Computed values

- gallium zinc oxide (amorphous, 1 Ga per 1 Zn), Zn atom (bonded to 4 O; 3.96 Å from the defect) at an O vacancy holding one H (charge +1; as H on metal; the missing O was bonded to 2 Ga and 2 Zn; nearest metals Ga at 1.8 Å, Ga at 2.1 Å, Zn at 2.4 Å, Zn at 2.4 Å and Zn at 3.5 Å): LAK on r2SCAN geometries (remark: such values missed their lab check; a learned potential made the glass) ⁶⁷Zn quadrupole coupling constant (C_Q) 13.7 MHz
- amorphous Ga-Zn oxide (Ga:Zn = 1:5), Zn atom (bonded to 4 O; 2.37 Å from the defect) at interstitial H (charge -1; as a hydroxyl; nearest metals Zn at 2.3 Å, Zn at 2.4 Å, Zn at 2.6 Å, Ga at 2.6 Å and Zn at 2.6 Å): r²SCAN (remark: such values missed their lab check; a learned potential made the glass; metals trap two of the electrons, and in HSE06 such forms are almost never as stable as charge +1; includes a lasting rearrangement of the glass) ⁶⁷Zn quadrupole coupling constant (C_Q) 16.1 MHz, asymmetry parameter η of the electric field gradient tensor 0.58
- indium zinc oxide (amorphous, 1 In per 2 Zn), Zn atom (bonded to 4 O; 3.94 Å from the defect) at interstitial H (charge -1; as a hydroxyl; nearest metals Zn at 2.7 Å, In at 2.7 Å, Zn at 2.8 Å, Zn at 3.1 Å and Zn at 3.1 Å): HSE06 on r2SCAN geometries (remark: such values missed their lab check; a learned potential made the glass; it may ionize in a larger cell; metals trap two of the electrons, and in HSE06 such forms are almost never as stable as charge +1; includes a lasting rearrangement of the glass) ⁶⁷Zn quadrupole coupling constant (C_Q) -13.7 MHz
- amorphous indium gallium zinc oxide with an atomic ratio of In:Ga:Zn = 5:1:6, Zn atom (bonded to 4 O; to 5 O without the defect; 2.53 Å from the defect) at an O vacancy (charge +2; the missing O was bonded to 4 Zn; nearest metals Zn at 2.5 Å, Zn at 2.6 Å, Zn at 2.6 Å, Zn at 2.9 Å and Zn at 3.0 Å): r²SCAN (remark: such values missed their lab check; a learned potential made the glass) ⁶⁷Zn quadrupole coupling constant (C_Q) 43.5 MHz, asymmetry parameter η of the electric field gradient tensor 0.07
- indium zinc oxide (amorphous, 1 In per 3 Zn), Zn atom (bonded to 4 O; 3.42 Å from the defect) at an O vacancy (charge 0; the missing O was bonded to 1 In and 3 Zn; nearest metals Zn at 1.8 Å, Zn at 1.9 Å, In at 2.2 Å, Zn at 2.8 Å and Zn at 3.4 Å): HSE06 on r2SCAN geometries (remark: such values missed their lab check; a learned potential made the glass) ⁶⁷Zn quadrupole coupling constant (C_Q) 16.3 MHz
- a-InGaZnO4 model prepared by cooling at 3 K/ps, Zn atom (bonded to 5 O; 3.30 Å from the defect) at interstitial H (charge -1; as a hydroxyl; nearest metals Ga at 2.4 Å, Ga at 2.4 Å, Zn at 2.6 Å, Ga at 3.2 Å and Ga at 3.3 Å): LAK on r2SCAN geometries (remark: such values missed their lab check; a learned potential made the glass; it may ionize in a larger cell; metals trap two of the electrons, and in HSE06 such forms are almost never as stable as charge +1) ⁶⁷Zn quadrupole coupling constant (C_Q) 13.7 MHz
- indium zinc oxide (amorphous, 1 In per 5 Zn), Zn atom (bonded to 4 O; 2.91 Å from the defect) at interstitial H (charge +1; as a hydroxyl; nearest metals Zn at 2.2 Å, Zn at 2.4 Å, Zn at 2.4 Å, Zn at 2.7 Å and In at 2.7 Å): LAK on r2SCAN geometries (remark: such values missed their lab check; a learned potential made the glass; includes a lasting rearrangement of the glass) ⁶⁷Zn quadrupole coupling constant (C_Q) 18.6 MHz
- gallium zinc oxide (amorphous, 1 Ga per 2 Zn), Zn atom (with a share of the trapped electrons; neighbours O at 1.90, 1.99 and 2.29 Å; nearest metal Zn at 2.40 Å; 1.69 Å from the defect) at an O vacancy (charge 0; the missing O was bonded to 1 Ga and 3 Zn; nearest metals Zn at 1.7 Å, Zn at 1.8 Å, Zn at 1.9 Å, Ga at 3.0 Å and Zn at 3.2 Å): r²SCAN (remark: such values missed their lab check; a learned potential made the glass; includes a lasting rearrangement of the glass) ⁶⁷Zn quadrupole coupling constant (C_Q) 30.1 MHz, asymmetry parameter η of the electric field gradient tensor 0.52
- indium zinc oxide (amorphous, 5 In per 1 Zn), Zn atom (bonded to 4 O; 2.39 Å from the defect) (the higher in coupling of 2 such) at interstitial H (charge -1; as a hydroxyl; nearest metals Zn at 2.4 Å, Zn at 2.4 Å, Zn at 2.5 Å, In at 2.5 Å and In at 3.1 Å): LAK on r2SCAN geometries (remark: such values missed their lab check; a learned potential made the glass; metals trap two of the electrons, and in HSE06 such forms are almost never as stable as charge +1; includes a lasting rearrangement of the glass) ⁶⁷Zn quadrupole coupling constant (C_Q) 35.6 MHz
- amorphous indium gallium zinc oxide with an atomic ratio of In:Ga:Zn = 3:1:1, Zn atom (bonded to 4 O; 3.61 Å from the defect) (the higher in coupling of 2 such) at an O vacancy holding two H (charge +2; as one H on metal and a hydroxyl; the missing O was bonded to 3 In and 1 Zn; nearest metals In at 2.1 Å, In at 2.2 Å, Zn at 2.7 Å, In at 2.7 Å and Zn at 2.9 Å): LAK on r2SCAN geometries (remark: such values missed their lab check; a learned potential made the glass) ⁶⁷Zn quadrupole coupling constant (C_Q) 14.4 MHz
- gallium zinc oxide (amorphous, 2 Ga per 1 Zn), Zn atom (bonded to 4 O; 3.96 Å from the defect) at an O vacancy holding one H (charge -1; as H on metal; the missing O was bonded to 2 Ga and 1 Zn; nearest metals Ga at 1.8 Å, Ga at 1.9 Å, Ga at 3.1 Å, Ga at 3.1 Å and Zn at 3.3 Å): HSE06 on r2SCAN geometries (remark: such values missed their lab check; a learned potential made the glass; metals trap two of the electrons) ⁶⁷Zn quadrupole coupling constant (C_Q) 11.7 MHz
- indium zinc oxide (amorphous, 2 In per 1 Zn), Zn atom (with a share of the trapped electrons; neighbours O at 1.97, 2.07 and 2.14 Å; nearest metal In at 2.60 Å; 1.72 Å from the defect) at an O vacancy (charge 0; the missing O was bonded to 1 In and 2 Zn; nearest metals Zn at 1.7 Å, In at 1.8 Å, Zn at 2.4 Å, In at 3.5 Å and In at 3.5 Å): r²SCAN (remark: such values missed their lab check; a learned potential made the glass; includes a lasting rearrangement of the glass) ⁶⁷Zn quadrupole coupling constant (C_Q) 22.6 MHz, asymmetry parameter η of the electric field gradient tensor 0.69
- amorphous indium gallium zinc oxide with an atomic ratio of In:Ga:Zn = 1:1:4, Zn atom (bonded to 4 O; 3.42 Å from the defect) at an O vacancy holding one H (charge +1; as H on metal; the missing O was bonded to 1 In and 2 Zn; nearest metals Zn at 1.7 Å, Zn at 1.7 Å, Zn at 2.8 Å, In at 3.0 Å and In at 3.3 Å): LAK on r2SCAN geometries (remark: such values missed their lab check; a learned potential made the glass; includes a lasting rearrangement of the glass) ⁶⁷Zn quadrupole coupling constant (C_Q) 16.8 MHz
- amorphous In-Ga-Zn oxide (In:Ga:Zn = 1:3:2), Zn atom (bonded to 5 O; to 4 O without the defect; 2.67 Å from the defect) at interstitial H (charge +1; as a hydroxyl; nearest metals Ga at 2.3 Å, Zn at 2.4 Å, Zn at 2.4 Å, Ga at 2.7 Å and Zn at 2.7 Å): HSE06 on r2SCAN geometries (remark: such values missed their lab check; a learned potential made the glass) ⁶⁷Zn quadrupole coupling constant (C_Q) 12.5 MHz
- amorphous indium gallium zinc oxide with an atomic ratio of In:Ga:Zn = 2:1:3, Zn atom (bonded to 4 O; 2.87 Å from the defect) at an O vacancy holding two H (charge 0; as two H on metals; the missing O was bonded to 3 In and 1 Zn; nearest metals In at 2.0 Å, In at 2.1 Å, Zn at 2.5 Å, In at 2.6 Å and Zn at 3.2 Å): HSE06 on r2SCAN geometries (remark: such values missed their lab check; a learned potential made the glass; the sign means little, as η is near 1) ⁶⁷Zn quadrupole coupling constant (C_Q) 25.9 MHz
- amorphous In-Ga-Zn oxide (In:Ga:Zn = 1:1:2), Zn atom (bonded to 5 O; 3.55 Å from the defect) at an O vacancy (charge 0; the missing O was bonded to 2 In, 1 Ga and 1 Zn; nearest metals Ga at 1.6 Å, In at 1.9 Å, Zn at 2.3 Å, In at 2.7 Å and Ga at 3.0 Å): r²SCAN (remark: such values missed their lab check; a learned potential made the glass; includes a lasting rearrangement of the glass) ⁶⁷Zn quadrupole coupling constant (C_Q) 17.1 MHz, asymmetry parameter η of the electric field gradient tensor 0.84
- amorphous indium gallium zinc oxide with an atomic ratio of In:Ga:Zn = 3:1:2, Zn atom (bonded to 5 O; to 6 O without the defect; 3.79 Å from the defect) at an O vacancy holding one H (charge -1; as H on metal; the missing O was bonded to 3 In; nearest metals In at 1.9 Å, In at 2.2 Å, In at 2.2 Å, Zn at 3.5 Å and Zn at 3.5 Å): r²SCAN (remark: such values missed their lab check; a learned potential made the glass; it may ionize in a larger cell; metals trap two of the electrons, and in HSE06 such forms are almost never as stable as charge +1; includes a lasting rearrangement of the glass) ⁶⁷Zn quadrupole coupling constant (C_Q) 21.3 MHz, asymmetry parameter η of the electric field gradient tensor 0.49
- amorphous indium gallium zinc oxide with an atomic ratio of In:Ga:Zn = 4:1:1, Zn atom (bonded to 4 O; 4.00 Å from the defect) at an O vacancy (charge 0; the missing O was bonded to 4 In; nearest metals In at 1.8 Å, In at 2.1 Å, In at 2.2 Å, In at 2.8 Å and In at 3.5 Å): HSE06 on r2SCAN geometries (remark: such values missed their lab check; a learned potential made the glass; includes a lasting rearrangement of the glass) ⁶⁷Zn quadrupole coupling constant (C_Q) -22.8 MHz
- amorphous indium gallium zinc oxide with an atomic ratio of In:Ga:Zn = 2:3:1, Zn atom (bonded to 5 O; 3.64 Å from the defect) at interstitial H (charge +1; as a hydroxyl; nearest metals Zn at 2.3 Å, Ga at 2.6 Å, In at 2.6 Å, In at 2.7 Å and Ga at 2.9 Å): r²SCAN (remark: such values missed their lab check; a learned potential made the glass; the sign means little, as η is near 1) ⁶⁷Zn quadrupole coupling constant (C_Q) -6.1 MHz, asymmetry parameter η of the electric field gradient tensor 0.91
- amorphous indium gallium zinc oxide with an atomic ratio of In:Ga:Zn = 1:3:6, Zn atom (bonded to 4 O; 3.97 Å from the defect) at interstitial H (charge +1; as a hydroxyl; nearest metals Zn at 2.3 Å, Ga at 2.5 Å, Ga at 2.6 Å, Zn at 2.7 Å and Ga at 3.1 Å): LAK on r2SCAN geometries (remark: such values missed their lab check; a learned potential made the glass) ⁶⁷Zn quadrupole coupling constant (C_Q) 23.1 MHz